r²SCAN+rVV10 with HSE06 band edges predicts that a W vacancy in 2H-tungsten(IV) telluride has an unpaired electron number in the q = +2 state of 0.00 and an unpaired electron number in the q = +1 state of 1.
DFT-r2SCAN predicts that WCoP2 (P63/mmc) has a formation energy of -0.50 eV/atom.
DD-RSH-CAM gives Cu replacing Y in Y3Al5O12 garnet a (-2/-1) double acceptor level above the valence band of 5.98 eV and a (-2/-1) double acceptor level below the conduction band of 2.17 eV.
r²SCAN with HSE06 band edges gives Cl replacing O in Pb5Ti5O14 (P1) (site 1a at 0.42 0.78 0.89) (remark: further charges may be stable) a (0/+1) donor level above the valence band of 1.03 eV and a (0/+1) donor level below the conduction band of 0.35 eV.